Ti5Co4Pd (P4/mmm) by r2SCAN → N(E) within ~0.4 eV of EF 0.804 states/eV per atom, spin polarisation in the vicinity of the Fermi level 36.19 %, largest on-site spin moment 1.436 μB
SeO2 (Pmc21) by HSE06+D3 → cell parameter a 5.071 Å, lattice parameter b 4.501 Å, ρ_calc 4.136 g/cm³; vs measured: SeO2 (selenolite, tetragonal, P42/mbc): density = 4.161 g/cm³ (299 K, X-ray diffraction)
VSn₂O₆ (C2/m) by r²SCAN+SOC → magnetic moment 0.1 μB per atom
NaCl-type scandium monosulfide by PBEsol → N(E) within ~0.4 eV of EF 0.533 states/eV per atom
In₃Ga₄PAs₆ (P1), neutral Ga_As (site 2 of 6), 28-atom cell by HSE06 → calculated largest energy gap near the Fermi level 0.448 eV, calculated HOMO-LUMO gap 0.000 eV
Ca₂NF (calcium nitride fluoride) (Fd3̄m), (001) surface plane, 7.4 Å film by N12 (remark: doubtful: it includes the strain energy of another functional's geometry) → surface formation energy 0.6 J/m2
TaW3S7Te (P3m1), neutral S interstitial, 36-atom cell, from the pure elements by rVV10 (remark: doubtful: the cells may differ in a second way, such as a distortion that only some of them made, so their differences needn't come from the stated change) → defect formation enthalpy ΔHf -0.1 eV
Cd₃Zn₂S₂Te₃ (R3m) by HSE06 → E_f -0.6 eV per atom
Ti₄V₃C₃N₄ (R3m) by BEEF-vdW → N(E) within ~0.4 eV of EF 0.522 states/eV per atom
Sc₂HfPd₃Ge₃ (Amm2) by PET-OMat-S (machine-learned potential) → K0 126 GPa
NbRuFePt (Pmmm), neutral Ru vacancy, 32-atom cell, from the pure elements by PBEsol → defect formation enthalpy ΔHf 2.0 eV
Fe₇Pt₃Ni₂ (P2/m), neutral V_Ni, 24-atom cell by PBEsol+DMFT → largest paramagnetic-state d-shell local moment at long times 2.405 μB, largest equal-time local magnetic moment of any d shell 2.695 μB
IrRh₂(001) surface (I4₁/amd), 17.1 Å film by PBEsol → E_vac − EF 5.5 eV
Cu₅Ag₄ (I4/mmm) by MACE-MPA-0 (machine-learned potential) → E_f 0.1 eV per atom
Ag₂SnSiTe₄ (Fmm2), neutral V_Sn, 32-atom cell by PBEsol → N(E) within ~0.4 eV of EF 0.386 states/eV per atom
CaZn₂Bi₂(101̄1) surface (P3̄m1), 3.5 Å film by r²SCAN+SOC → electron affinity (EA) 3.4 eV